Within PBE0-D3(BJ)/SMD//B3LYP-D4, the aqueous cleavage of the Si-N bond of Si(NH2)(OH)2-NHSiH3 (a cluster model of silicon nitride) by H3PO4 with H3O⁺ (3 further explicit waters, etchant at 1 mol/L, its parts already together, associative path) (remark: this method missed its lab check) is found to have a Gibbs energy of the reactant complex relative to the separated reactants (25 °C) of -35.9 kJ/mol, a Gibbs energy of the first transition state relative to the separated reactants (Si-O forms, 25 °C) of -11.2 kJ/mol, a Gibbs energy of the first intermediate relative to the separated reactants (adduct, 25 °C) of -38.7 kJ/mol, a Gibbs energy of the second transition state relative to the separated reactants (H transfer, 25 °C) of -25.3 kJ/mol, a Gibbs energy of the second intermediate relative to the separated reactants (adduct, 25 °C) of -52.9 kJ/mol and a Gibbs energy of the third transition state relative to the separated reactants (Si-N breaks, 25 °C) of -35.2 kJ/mol.
Si-Si scission by OH⁻(aq) (Si model cluster: SiH₂(SiH₃)-SiH₃) (associative pathway, 6 additional explicit waters, etchant concentration 1 mol/L) was studied in r2SCAN-D4/SMD//B3LYP-D4 (remark: this method missed its lab check), where its Gibbs energy of the reactant complex relative to the separated reactants (25 °C) equals 29.1 kJ/mol, its Gibbs energy of the first transition state relative to the separated reactants (Si-O forms, 25 °C) equals 49.9 kJ/mol, its Gibbs energy of the first intermediate relative to the separated reactants (adduct, 25 °C) equals 38.0 kJ/mol, its Gibbs energy of the second transition state relative to the separated reactants (Si-Si breaks, 25 °C) equals 62.1 kJ/mol, its Gibbs energy of the second intermediate relative to the separated reactants (with the bond broken and a new group on the center, 25 °C) equals 43.1 kJ/mol and its Gibbs energy of the third transition state relative to the separated reactants (H transfer, 25 °C) equals 34.7 kJ/mol.
HF attack on a GeH₂(OH)-SeGeH₃ cluster representing GeSe with Ge–Se bond rupture in aqueous medium (associative pathway, 3 additional explicit waters, etchant concentration 1 mol/L) was studied in LC-ωPBE-D3(BJ)/SMD//B3LYP-D4 (remark: this method missed its lab check), where its Gibbs energy of the reactant complex relative to the separated reactants (25 °C) equals 18.9 kJ/mol, its Gibbs energy of the first transition state relative to the separated reactants (Ge-F forms and 2 H transfers, 25 °C) equals 57.7 kJ/mol, its Gibbs energy of the intermediate relative to the separated reactants (adduct, 25 °C) equals 56.1 kJ/mol, its Gibbs energy of the second transition state relative to the separated reactants (Ge-Se breaks, 25 °C) equals 66.4 kJ/mol and its Gibbs energy of the product complex relative to the separated reactants (25 °C) equals 39.3 kJ/mol.
Within r2SCAN-D4/SMD//B3LYP-D4, HF/H₃O⁺-mediated aqueous Si-O bond scission in Si(CH₂CH₂CF₃)(CH₃)₂-OSiH₃, modelling a silylated oxide or a low-k film (3 extra explicit H2O, [preassociated etchant] = 1 M, direct route, no adduct) (remark: this method missed its lab check) is found to have a Gibbs energy of the reactant complex relative to the separated reactants (25 °C) of 30.6 kJ/mol, a Gibbs energy of the transition state relative to the separated reactants (Si-F forms, Si-O breaks and 3 H transfers, 25 °C) of 87.7 kJ/mol and a Gibbs energy of the product complex relative to the separated reactants (25 °C) of 16.7 kJ/mol.
Within ωB97M-V/C-PCM//B3LYP-D4, the aqueous cleavage of the Ge-Si bond of GeH2(OH)-SiH3 (a cluster model of SiGe) by F⁻ with NH4⁺ (3 further explicit waters, etchant at 1 mol/L, its parts already together, associative path) (remark: this method missed its lab check) is found to have a Gibbs energy of the reactant complex relative to the separated reactants (25 °C) of 25.8 kJ/mol, a Gibbs energy of the first intermediate relative to the separated reactants (adduct, 25 °C) of 32.5 kJ/mol, a Gibbs energy of the second intermediate relative to the separated reactants (with the bond broken and a new group on the center, 25 °C) of 129.8 kJ/mol, a Gibbs energy of the third transition state relative to the separated reactants (H transfer, 25 °C) of 136.5 kJ/mol and a Gibbs energy of the product complex relative to the separated reactants (25 °C) of 13.4 kJ/mol.
Within ωB97M-V/SMD//B3LYP-D4, the cleavage of the Ge–Si bond by aqueous OH⁻ in the GeH₂(SiH₃)-SiH₃ cluster model of SiGe (4 additional explicit water molecules, 1 M etchant, direct pathway without adduct formation) (remark: this method missed its lab check) is found to have a Gibbs energy of the reactant complex relative to the separated reactants (25 °C) of 28.9 kJ/mol, a Gibbs energy of the intermediate relative to the separated reactants (with the bond broken and a new group on the center, 25 °C) of 104.9 kJ/mol, a Gibbs energy of the second transition state relative to the separated reactants (H transfer, 25 °C) of 120.0 kJ/mol and a Gibbs energy of the product complex relative to the separated reactants (25 °C) of 23.6 kJ/mol.
Within PBE0-D3(BJ)/SMD//B3LYP-D4, the aqueous oxidation of the Si-Si bond of SiH(OH)2-SiH3 (a cluster model of silicon) by H2SO5 (3 further explicit waters, etchant at 1 mol/L, its parts already together, one-step oxidation) (remark: this method missed its lab check) is found to have a Gibbs energy of the reactant complex relative to the separated reactants (25 °C) of 10.7 kJ/mol, a Gibbs energy of the transition state relative to the separated reactants (2 Si-O bonds form, Si-Si breaks, O-O breaks and 3 H transfers, 25 °C) of 74.5 kJ/mol and a Gibbs energy of the product complex relative to the separated reactants (25 °C) of -523.7 kJ/mol.
the aqueous cleavage of the Si-O bond of Si(OH)2-O in the ring Si(OH)2O(SiH2O)2 (a cluster model of strained SiO2) by H3PO4 with H3O⁺ (3 further explicit waters, etchant at 1 mol/L, its parts already together, associative path) was studied in r2SCAN-D4/SMD//B3LYP-D4 (remark: this method missed its lab check), where its Gibbs energy of the reactant complex relative to the separated reactants (25 °C) equals 26.3 kJ/mol, its Gibbs energy of the first transition state relative to the separated reactants (Si-O forms, 25 °C) equals 63.9 kJ/mol, its Gibbs energy of the first intermediate relative to the separated reactants (adduct, 25 °C) equals 51.1 kJ/mol, its Gibbs energy of the second transition state relative to the separated reactants (2 H transfers, 25 °C) equals 59.1 kJ/mol, its Gibbs energy of the second intermediate relative to the separated reactants (adduct, 25 °C) equals 57.4 kJ/mol and its Gibbs energy of the third transition state relative to the separated reactants (Si-O breaks and 2 H transfers, 25 °C) equals 64.6 kJ/mol.
Within LC-ωPBE-D3(BJ)/SMD//B3LYP-D4, the B-O bond-breaking reaction in wet etching of borosilicate glass (modeled as a B(OH)₂-OSi(OH)₃ cluster) by aqueous H₃PO₄ (associative pathway, 6 additional explicit waters, etchant concentration 1 mol/L) (remark: this method missed its lab check) is found to have a Gibbs energy of the reactant complex relative to the separated reactants (25 °C) of 11.1 kJ/mol, a Gibbs energy of the first transition state relative to the separated reactants (B-O forms and H transfer, 25 °C) of 43.3 kJ/mol, a Gibbs energy of the intermediate relative to the separated reactants (adduct, 25 °C) of 27.6 kJ/mol, a Gibbs energy of the second transition state relative to the separated reactants (B-O breaks and H transfer, 25 °C) of 58.7 kJ/mol and a Gibbs energy of the product complex relative to the separated reactants (25 °C) of 40.7 kJ/mol.
Within ωB97M-V/C-PCM//B3LYP-D4, hydrolysis of the Si–N bond in the silicon nitride cluster model SiF₃-N(SiH₃)₂ by water in aqueous solution (no additional explicit waters, 1 M etchant, associative pathway) (remark: this method missed its lab check) is found to have a Gibbs energy of the reactant complex relative to the separated reactants (25 °C) of 16.4 kJ/mol, a Gibbs energy of the first transition state relative to the separated reactants (Si-O forms, 25 °C) of 23.4 kJ/mol, a Gibbs energy of the first intermediate relative to the separated reactants (adduct, 25 °C) of 24.7 kJ/mol, a Gibbs energy of the second transition state relative to the separated reactants (H transfer, 25 °C) of 115.1 kJ/mol, a Gibbs energy of the second intermediate relative to the separated reactants (adduct, 25 °C) of 1.8 kJ/mol and a Gibbs energy of the third transition state relative to the separated reactants (Si-N breaks, 25 °C) of 5.1 kJ/mol.
the cleavage of the Ge–Ge bond in GeH₂(GeH₃)-GeH₃ (Ge cluster model) by HF in aqueous solution (direct path (no adduct), 1 extra explicit water, 1 M etchant) was studied in ωB97M-V/SMD//B3LYP-D4 (remark: this method missed its lab check), where its Gibbs energy of the reactant complex relative to the separated reactants (25 °C) equals 24.8 kJ/mol, its Gibbs energy of the transition state relative to the separated reactants (Ge-F forms, Ge-Ge breaks and H transfer, 25 °C) equals 201.1 kJ/mol and its Gibbs energy of the product complex relative to the separated reactants (25 °C) equals 23.3 kJ/mol.
the aqueous cleavage of the Si-O bond of Si(OH)3-OC(O)CH3 (a cluster model of deposited SiO2) by HF with H3O⁺ (reactants plus 3 explicit H2O, preformed etchant complex conc. 1 M, associative mechanism) was studied in r2SCAN-D4/SMD//B3LYP-D4 (remark: this method missed its lab check), where its Gibbs energy of the reactant complex relative to the separated reactants (25 °C) equals 19.8 kJ/mol, its Gibbs energy of the first transition state relative to the separated reactants (Si-F forms and H transfer, 25 °C) equals 44.0 kJ/mol, its Gibbs energy of the intermediate relative to the separated reactants (adduct, 25 °C) equals 6.5 kJ/mol and its Gibbs energy of the product complex relative to the separated reactants (25 °C) equals -16.8 kJ/mol.
Within LC-ωPBE-D3(BJ)/SMD//B3LYP-D4, the aqueous cleavage of the Ga-O bond of GaCl2(H2O)-OGa(OH)2(H2O) (a cluster model of Ga2O3) by F⁻ (3 further explicit waters, etchant at 1 mol/L, a path on which the metal first binds the new group) (remark: this method missed its lab check; includes the metal's uptake of water; the metal may hold too few waters; forms with a further bridge, which can be much lower, were left out) is found to have a Gibbs energy of the reactant complex relative to the separated reactants (25 °C) of 3.6 kJ/mol, a Gibbs energy of the first transition state relative to the separated reactants (Ga-F forms, 25 °C) of 22.7 kJ/mol, a Gibbs energy of the intermediate relative to the separated reactants (with the bond whole and a new group other than water on the metal, 25 °C) of -9.5 kJ/mol, a Gibbs energy of the second transition state relative to the separated reactants (Ga-O breaks, 25 °C) of 21.0 kJ/mol and a Gibbs energy of the product complex relative to the separated reactants (25 °C) of 1.7 kJ/mol.
the aqueous cleavage of the Si-O bond of Si(OH)3-OAl(OH)3⁻ (a cluster model of a silicate of Al) by HF with H3O⁺ (reactants plus 3 explicit H2O, preformed etchant complex conc. 1 M, associative mechanism) was studied in ωB97M-V/SMD//B3LYP-D4 (remark: this method missed its lab check; includes the metal's uptake of water; the metal may hold too few waters; forms with a further bridge, which can be much lower, were left out), where its Gibbs energy of the reactant complex relative to the separated reactants (25 °C) equals -51.8 kJ/mol, its Gibbs energy of the first transition state relative to the separated reactants (Si-F forms, 25 °C) equals -10.8 kJ/mol, its Gibbs energy of the first intermediate relative to the separated reactants (adduct, 25 °C) equals -16.1 kJ/mol and its Gibbs energy of the second transition state relative to the separated reactants (2 H transfers, 25 °C) equals -5.5 kJ/mol.
Si–Ge bond oxidation in SiH(GeH₃)₂-GeH₃ (SiGe model cluster) by aqueous ClO⁻ (reactants plus 3 explicit H2O, etchant conc. 1 M, multistep oxidative route) was studied in PBE0-D3(BJ)/SMD//B3LYP-D4 (remark: this method missed its lab check), where its Gibbs energy of the reactant complex relative to the separated reactants (25 °C) equals 28.7 kJ/mol, its Gibbs energy of the first transition state relative to the separated reactants (Si-O forms, 25 °C) equals 51.1 kJ/mol, its Gibbs energy of the intermediate relative to the separated reactants (adduct, 25 °C) equals 47.6 kJ/mol, its Gibbs energy of the second transition state relative to the separated reactants (Ge-O forms, Si-Ge breaks and O-Cl breaks, 25 °C) equals 58.1 kJ/mol and its Gibbs energy of the product complex relative to the separated reactants (25 °C) equals -345.5 kJ/mol.
Si–N bond cleavage in Si(OH)₃-N(CH₃)SiH₃ (a cluster model of SiCN) by HF together with H₃O⁺ in aqueous solution (reactants plus 3 explicit H2O, preformed etchant complex conc. 1 M, associative mechanism) was studied in LC-ωPBE-D3(BJ)/SMD//B3LYP-D4 (remark: this method missed its lab check), where its Gibbs energy of the reactant complex relative to the separated reactants (25 °C) equals 4.9 kJ/mol, its Gibbs energy of the first transition state relative to the separated reactants (Si-F forms and H transfer, 25 °C) equals 16.7 kJ/mol, its Gibbs energy of the intermediate relative to the separated reactants (adduct, 25 °C) equals -30.8 kJ/mol, its Gibbs energy of the second transition state relative to the separated reactants (Si-N breaks, 25 °C) equals 1.4 kJ/mol and its Gibbs energy of the product complex relative to the separated reactants (25 °C) equals -74.8 kJ/mol.
Within ωB97M-V/SMD//B3LYP-D4, HF₂⁻-mediated Si–O bond scission in aqueous Si(OH)₃-OAl(OH)₂(H₂O) (a molecular model of aluminum silicate) (associative pathway, 3 additional explicit waters, etchant concentration 1 mol/L) (remark: this method missed its lab check; includes the metal's uptake of water; the metal may hold too few waters; forms with a further bridge, which can be much lower, were left out) is found to have a Gibbs energy of the reactant complex relative to the separated reactants (25 °C) of -24.8 kJ/mol, a Gibbs energy of the first transition state relative to the separated reactants (Si-F forms, 25 °C) of 19.5 kJ/mol and a Gibbs energy of the first intermediate relative to the separated reactants (adduct, 25 °C) of 17.5 kJ/mol.
Within ωB97M-V/SMD//B3LYP-D4, aq. Br₂ oxidation of InCl₂(H₂O)-SbH₂ (In-Sb bond, InSb cluster model) (reactants plus 3 explicit H2O, etchant conc. 1 M, multistep oxidative route) (remark: this method missed its lab check; includes the metal's uptake of water; the metal may hold too few waters) is found to have a Gibbs energy of the reactant complex relative to the separated reactants (25 °C) of 18.8 kJ/mol, a Gibbs energy of the intermediate relative to the separated reactants (with the bond whole and no new group other than water on the metal after the oxidant has split, 25 °C) of -181.2 kJ/mol and a Gibbs energy of the product complex relative to the separated reactants (25 °C) of -229.6 kJ/mol.
the aqueous cleavage of the Ge-Si bond of Ge(SiH3)3-SiH3 (a cluster model of SiGe) by OH⁻ with N(CH3)4⁺ (3 further explicit waters, etchant at 1 mol/L, its parts already together, direct path with no adduct) was studied in PBE0-D3(BJ)/SMD//B3LYP-D4 (remark: this method missed its lab check), where its Gibbs energy of the reactant complex relative to the separated reactants (25 °C) equals 25.9 kJ/mol, its Gibbs energy of the intermediate relative to the separated reactants (with the bond broken and a new group on the center, 25 °C) equals 117.6 kJ/mol, its Gibbs energy of the second transition state relative to the separated reactants (H transfer, 25 °C) equals 124.6 kJ/mol and its Gibbs energy of the product complex relative to the separated reactants (25 °C) equals 44.6 kJ/mol.
the aqueous oxidation of the Ge-Si bond of Ge(SiH3)(OH)F-SiH3 (a cluster model of SiGe) by H2O2 (3 further explicit waters, etchant at 1 mol/L, multistep oxidation) was studied in ωB97M-V/SMD//B3LYP-D4 (remark: this method missed its lab check), where its Gibbs energy of the reactant complex relative to the separated reactants (25 °C) equals 19.9 kJ/mol, its Gibbs energy of the first intermediate relative to the separated reactants (with the bond whole, 25 °C) equals 64.6 kJ/mol, its Gibbs energy of the second intermediate relative to the separated reactants (with the bond broken and nothing in its place, 25 °C) equals 20.6 kJ/mol, its Gibbs energy of the third transition state relative to the separated reactants (Ge-O forms, O-O breaks and 3 H transfers, 25 °C) equals 66.4 kJ/mol and its Gibbs energy of the product complex relative to the separated reactants (25 °C) equals -434.7 kJ/mol.
Within r2SCAN-D4/SMD//B3LYP-D4, the aqueous cleavage of the Si-O bond of Si(CH=CH2)(CH3)2-OSiH3 (a cluster model of a silylated oxide or low-k film) by water (helped by H3PO4) (associative pathway, 3 additional explicit waters, etchant concentration 1 mol/L) (remark: this method missed its lab check) is found to have a Gibbs energy of the reactant complex relative to the separated reactants (25 °C) of 16.1 kJ/mol, a Gibbs energy of the first transition state relative to the separated reactants (Si-O forms and 2 H transfers, 25 °C) of 102.2 kJ/mol, a Gibbs energy of the intermediate relative to the separated reactants (adduct, 25 °C) of 102.6 kJ/mol and a Gibbs energy of the product complex relative to the separated reactants (25 °C) of 27.8 kJ/mol.
Within r2SCAN-D4/SMD//B3LYP-D4, HF attack on a Zr(OH)₃-OZr(OH)₃ cluster representing ZrO₂ with Zr–O bond rupture in aqueous medium (2 additional explicit water molecules, 1 M etchant, pathway in which the metal first binds the incoming group) (remark: this method missed its lab check; includes the metal's uptake of water; the metal may hold too few waters; forms with a further bridge, which can be much lower, were left out) is found to have a Gibbs energy of the reactant complex relative to the separated reactants (25 °C) of -48.9 kJ/mol, a Gibbs energy of the first transition state relative to the separated reactants (Zr-F forms, 25 °C) of -32.3 kJ/mol, a Gibbs energy of the first intermediate relative to the separated reactants (with the bond whole and a new group other than water on the metal, 25 °C) of -98.5 kJ/mol, a Gibbs energy of the second transition state relative to the separated reactants (H transfer, 25 °C) of -49.2 kJ/mol, a Gibbs energy of the second intermediate relative to the separated reactants (with the bond whole and a new group other than water on the metal, 25 °C) of -100.0 kJ/mol and a Gibbs energy of the third transition state relative to the separated reactants (Zr-O breaks, 25 °C) of -54.3 kJ/mol.
acidic Si–Ge hydrolysis (cluster: Si(GeH₃)₃-GeH₃, model for: SiGe, etchant: aq. H₃O⁺) (3 additional explicit water molecules, 1 M etchant, direct pathway without adduct formation) was studied in ωB97M-V/SMD//B3LYP-D4 (remark: this method missed its lab check; probably too high, as the hydronium must stay beside the bond), where its Gibbs energy of the reactant complex relative to the separated reactants (25 °C) equals 30.8 kJ/mol, its Gibbs energy of the transition state relative to the separated reactants (Si-O forms, Si-Ge breaks and 2 H transfers, 25 °C) equals 189.0 kJ/mol and its Gibbs energy of the product complex relative to the separated reactants (25 °C) equals 7.5 kJ/mol.
Within PBE0-D3(BJ)/SMD//B3LYP-D4, the cleavage of the Ge–O bond by aqueous F⁻ in the Ge(OH)-OGeOH cluster model of GeO (associative pathway, 3 additional explicit waters, etchant concentration 1 mol/L) (remark: this method missed its lab check) is found to have a Gibbs energy of the reactant complex relative to the separated reactants (25 °C) of 22.0 kJ/mol, a Gibbs energy of the first intermediate relative to the separated reactants (adduct, 25 °C) of 4.3 kJ/mol, a Gibbs energy of the second transition state relative to the separated reactants (2 H transfers, 25 °C) of 16.7 kJ/mol, a Gibbs energy of the second intermediate relative to the separated reactants (adduct, 25 °C) of 6.2 kJ/mol, a Gibbs energy of the third transition state relative to the separated reactants (2 H transfers, 25 °C) of 12.1 kJ/mol and a Gibbs energy of the third intermediate relative to the separated reactants (adduct, 25 °C) of 2.4 kJ/mol.
Within ωB97M-V/SMD//B3LYP-D4, the aqueous cleavage of the Si-O bond of Si(OH)3-OB(OH)3⁻ (a cluster model of borosilicate glass) by water (helped by NH3) (3 further explicit waters, etchant at 1 mol/L, associative path) (remark: this method missed its lab check) is found to have a Gibbs energy of the reactant complex relative to the separated reactants (25 °C) of 27.4 kJ/mol, a Gibbs energy of the first transition state relative to the separated reactants (Si-O forms and H transfer, 25 °C) of 64.6 kJ/mol, a Gibbs energy of the first intermediate relative to the separated reactants (adduct, 25 °C) of 59.3 kJ/mol, a Gibbs energy of the second intermediate relative to the separated reactants (adduct, 25 °C) of 44.6 kJ/mol, a Gibbs energy of the third transition state relative to the separated reactants (Si-O breaks, 25 °C) of 49.0 kJ/mol and a Gibbs energy of the product complex relative to the separated reactants (25 °C) of 21.6 kJ/mol.
Within DLPNO-CCSD(T)/CBS//B3LYP-D4 plus ωB97M-V/SMD solvation, the aqueous oxidation of the Si-Si bond of SiH(SiH3)2-SiH3 (a cluster model of silicon) by HO2⁻ (1 further explicit water, etchant at 1 mol/L, multistep oxidation) (remark: this method missed its lab check; with so few waters the separated reactants lie too high, so the etchant seems too reactive) is found to have a Gibbs energy of the reactant complex relative to the separated reactants (25 °C) of 33.3 kJ/mol, a Gibbs energy of the intermediate relative to the separated reactants (with the bond whole, 25 °C) of 8.1 kJ/mol, a Gibbs energy of the second transition state relative to the separated reactants (Si-O forms, Si-Si breaks and O-O breaks, 25 °C) of 24.0 kJ/mol and a Gibbs energy of the product complex relative to the separated reactants (25 °C) of -494.0 kJ/mol.
Within PBE0-D3(BJ)/SMD//B3LYP-D4, the cleavage of the Nb–O bond by aqueous F⁻ in the NbO(OH)₂-ONbO(OH)₂ cluster model of Nb₂O₅ (3 additional explicit water molecules, 1 M etchant, pathway in which the metal first binds the incoming group) (remark: this method missed its lab check; includes the metal's uptake of water; the metal may hold too few waters; forms with a further bridge, which can be much lower, were left out) is found to have a Gibbs energy of the reactant complex relative to the separated reactants (25 °C) of -8.0 kJ/mol, a Gibbs energy of the first transition state relative to the separated reactants (Nb-F forms, 25 °C) of 4.0 kJ/mol, a Gibbs energy of the intermediate relative to the separated reactants (with the bond whole and a new group other than water on the metal, 25 °C) of -36.0 kJ/mol and a Gibbs energy of the product complex relative to the separated reactants (25 °C) of -8.4 kJ/mol.
the Si–N bond-breaking reaction between HF and SiF₃-NHSiH₃ (silicon nitride in the cluster approximation) under aqueous conditions (associative pathway, 4 additional explicit waters, etchant concentration 1 mol/L) was studied in PBE0-D3(BJ)/SMD//B3LYP-D4 (remark: this method missed its lab check), where its Gibbs energy of the reactant complex relative to the separated reactants (25 °C) equals 27.5 kJ/mol, its Gibbs energy of the first transition state relative to the separated reactants (Si-F forms and H transfer, 25 °C) equals 33.3 kJ/mol, its Gibbs energy of the first intermediate relative to the separated reactants (adduct, 25 °C) equals -4.5 kJ/mol, its Gibbs energy of the second transition state relative to the separated reactants (H transfer, 25 °C) equals -2.0 kJ/mol, its Gibbs energy of the second intermediate relative to the separated reactants (adduct, 25 °C) equals -14.9 kJ/mol and its Gibbs energy of the third transition state relative to the separated reactants (Si-O forms, 25 °C) equals 1.4 kJ/mol.
the breaking of the Zr-O bond by H₃PO₄(aq) in zirconium silicate modeled as the cluster Zr(OSiH₃)₂(OH)-OSiH₃ (3 additional explicit water molecules, 1 M etchant, pathway in which the metal first binds the incoming group) was studied in r2SCAN-D4/SMD//B3LYP-D4 (remark: this method missed its lab check; includes the metal's uptake of water; the metal may hold too few waters; forms with a further bridge, which can be much lower, were left out), where its Gibbs energy of the reactant complex relative to the separated reactants (25 °C) equals -51.8 kJ/mol, its Gibbs energy of the first transition state relative to the separated reactants (Zr-O forms, 25 °C) equals -12.8 kJ/mol, its Gibbs energy of the first intermediate relative to the separated reactants (with the bond whole and a new group other than water on the metal, 25 °C) equals -69.0 kJ/mol, its Gibbs energy of the second intermediate relative to the separated reactants (with the bond whole and a new group other than water on the metal, 25 °C) equals -47.5 kJ/mol, its Gibbs energy of the third transition state relative to the separated reactants (Zr-O breaks, 25 °C) equals -14.0 kJ/mol and its Gibbs energy of the product complex relative to the separated reactants (25 °C) equals -43.1 kJ/mol.
Within r2SCAN-D4/SMD//B3LYP-D4, the aqueous cleavage of the Si-O bond of Si(OH)2F-OSiH3 (a cluster model of SiO2) by H3PO4 (4 further explicit waters, etchant at 1 mol/L, associative path) (remark: this method missed its lab check) is found to have a Gibbs energy of the reactant complex relative to the separated reactants (25 °C) of 7.9 kJ/mol, a Gibbs energy of the first transition state relative to the separated reactants (Si-O forms, 25 °C) of 33.9 kJ/mol, a Gibbs energy of the intermediate relative to the separated reactants (adduct, 25 °C) of 16.9 kJ/mol, a Gibbs energy of the second transition state relative to the separated reactants (Si-O breaks and H transfer, 25 °C) of 56.2 kJ/mol and a Gibbs energy of the product complex relative to the separated reactants (25 °C) of 24.2 kJ/mol.
Within PBE0-D3(BJ)/SMD//B3LYP-D4, the silicon nitride wet-etch step in which aqueous H₃O⁺ breaks the Si-N bond of the model cluster SiF₃-NHSiH₃ by acid hydrolysis (associative pathway, 6 additional explicit waters, etchant concentration 1 mol/L) (remark: this method missed its lab check) is found to have a Gibbs energy of the reactant complex relative to the separated reactants (25 °C) of 28.2 kJ/mol, a Gibbs energy of the first transition state relative to the separated reactants (Si-O forms, 25 °C) of 38.6 kJ/mol, a Gibbs energy of the first intermediate relative to the separated reactants (adduct, 25 °C) of 21.7 kJ/mol, a Gibbs energy of the second transition state relative to the separated reactants (H transfer, 25 °C) of 23.4 kJ/mol, a Gibbs energy of the second intermediate relative to the separated reactants (adduct, 25 °C) of 18.3 kJ/mol and a Gibbs energy of the third transition state relative to the separated reactants (H transfer, 25 °C) of 17.6 kJ/mol.
the cleavage of the Si–O bond by aqueous OH⁻ in the SiF₃-OSi(OH)₃ cluster model of SiO₂ (associative pathway, 4 additional explicit waters, etchant concentration 1 mol/L) was studied in LC-ωPBE-D3(BJ)/SMD//B3LYP-D4 (remark: this method missed its lab check), where its Gibbs energy of the reactant complex relative to the separated reactants (25 °C) equals -29.3 kJ/mol, its Gibbs energy of the first intermediate relative to the separated reactants (adduct, 25 °C) equals -32.0 kJ/mol, its Gibbs energy of the second transition state relative to the separated reactants (2 H transfers, 25 °C) equals -33.8 kJ/mol, its Gibbs energy of the second intermediate relative to the separated reactants (adduct, 25 °C) equals -87.0 kJ/mol, its Gibbs energy of the third transition state relative to the separated reactants (Si-O forms, 25 °C) equals -50.8 kJ/mol and its Gibbs energy of the third intermediate relative to the separated reactants (adduct, 25 °C) equals -59.6 kJ/mol.